Formula & Symmetry & Functional & Calculated E_g^dir [eV] & D_calc [g/cc] & Energy above the convex hull of competing phases [meV atom⁻¹] \\
\hline
cubic RbCu₄Br₅ & F-43m, No. 216 & HSEsol & 1.96 & 4.60 & 124 \\